Simulation summary

cadmium(II) telluride, Na_Cd, defect charge of -1 by r2SCAN -> average Bader charge of 3 Te atoms 2.9 Å from the defect center -0.72 e, Te Bader charge (one atom, 3.0 Å from the defect center) -0.72 e, average Bader charge of 5 Cd atoms 4.6 Å from the defect center 0.60 e, average Bader charge of 7 Cd atoms 4.7 Å from the defect center 0.60 e
iridium (Fm-3m, cubic), cleavage fracture on a (111) plane decorated with Te_Ir substitutional defects, Te at the cleaved surface after relaxation, Te areal density 3.91 nm⁻², i.e. 1 per 4 in-plane primitive cells, uncharged cell, interlayer spacing 2.22 Å at the cut by r2SCAN -> Te Bader charge 0.39 e, shortest tellurium-iridium distance 2.645 Å, signed perpendicular distance Δz of Te above the outermost atom of the host 1.09 Å